First-principles data

When tetragonal KCoO2 (P4/nmm, #129) (biaxially strained by +2% in the (001) plane, cell otherwise fixed) is calculated with hybrid DFT (HSE06) (remark: not the ground state), the mean distance to the nearest neighbour is 2.068 Å, the shortest distance from O to its first shell of neighbours is 1.720 Å and the longest distance from O to its first shell of neighbours is 2.070 Å.

We ran DFT (r2SCAN) on tetragonal Sc2TiSiC (P4/mmm, #123) (at the lattice parameters of Sc2TiGaC) and found that its mean distance to the nearest neighbour is 2.339 Å and its mean distance from the Si site to its 12 nearest neighbours is 3.081 Å.

When orthorhombic Y2RhGe (Amm2, #38) (at the lattice parameters of Y2AuGe) is calculated with DFT (r2SCAN), the mean distance to the nearest neighbour is 2.852 Å and the mean distance from the Rh site to its 9 nearest neighbours is 2.974 Å.

When tetragonal NiInCu2 (I-4m2, #119) (at the lattice parameters of NiAgCu2) is calculated with DFT (r2SCAN), the mean distance to the nearest neighbour is 2.607 Å and the mean distance from the In site to its 12 nearest neighbours is 2.612 Å.

When monoclinic RhTeS2 (C2/m, #12) (biaxially strained by +2.4% in the (001) plane, cell otherwise fixed) is calculated with DFT (r2SCAN), the mean distance to the nearest neighbour is 2.474 Å, the shortest distance from Rh to its first shell of neighbours is 2.404 Å and the longest distance from Rh to its first shell of neighbours is 2.407 Å.

When tetragonal rubidium orthovanadate (I-42m, #121) (at the lattice parameters of K3VO4) is calculated with DFT (r2SCAN), the mean distance to the nearest neighbour is 2.059 Å and the mean distance from the Rb site to its 4 nearest neighbours is 2.649 Å.

We ran DFT (PBEsol) on hexagonal AgPdGa (P-6m2, #187) (at the lattice parameters of MgPdGa) and found that its mean distance to the nearest neighbour is 2.646 Å and its mean distance from the Ag site to its 14 nearest neighbours is 2.921 Å.

We ran DFT (r2SCAN) on rhombohedral Y3Ag3ZrTe8 (R-3m, #166) (at the lattice parameters of Y3In3ZrTe8) and found that its mean distance to the nearest neighbour is 3.084 Å and its mean distance from the Ag site to its 6 nearest neighbours is 3.292 Å.

When cubic Sc4Pd3PtBi4 (P-43m, #215) (at the lattice parameters of Gd4Pd3PtBi4) is calculated with DFT (PBEsol), the mean distance to the nearest neighbour is 2.858 Å and the mean distance from the Sc site to its 4 nearest neighbours is 2.889 Å.

When BaAuO4 (P-1) (on the lattice of BaCuO4) is calculated with hybrid DFT (HSE06), the mean distance to the nearest neighbour is 1.818 Å and the mean distance from the Au site to its 4 nearest neighbours is 1.977 Å.

When tetragonal AgCd2InS4 (I-42m, #121) (biaxially strained by -4.5% in the (001) plane, cell otherwise fixed) is calculated with DFT (r2SCAN), the mean distance to the nearest neighbour is 2.439 Å, the shortest distance from Cd to its first shell of neighbours is 2.470 Å and the longest distance from Cd to its first shell of neighbours is 2.470 Å.

When NbWSi (Pnma) (on the lattice of HfWSi) is calculated with DFT (r2SCAN), the mean distance to the nearest neighbour is 2.577 Å and the mean distance from the Nb site to its 9 nearest neighbours is 2.883 Å.

When trigonal Si5C (P3m1, #156) (at the lattice parameters of Ge5C) is calculated with DFT (r2SCAN), the mean distance to the nearest neighbour is 2.211 Å and the mean distance from the Si site to its first shell of neighbours is 2.344 Å.

We ran rVV10 on monoclinic Al2IBr (C2/m, #12) (at the lattice parameters of Ga2IBr) and found that its mean distance to the nearest neighbour is 2.602 Å and its mean distance from the Al site to its first shell of neighbours is 2.543 Å.

When cubic Mg3CdO4 (P-43m, #215) (at the lattice parameters of Mg3ZnO4) is calculated with DFT (r2SCAN), the mean distance to the nearest neighbour is 1.951 Å and the mean distance from the Cd site to its 4 nearest neighbours is 2.128 Å.

We ran DFT (PBEsol) on hexagonal VCrIr3Mn3 (P-6m2, #187) (+2% strain along [11-20], no Poisson relaxation) (remark: doubtful) and found that its mean distance to the nearest neighbour is 2.539 Å and its longest distance from Cr to its first shell of neighbours is 2.676 Å.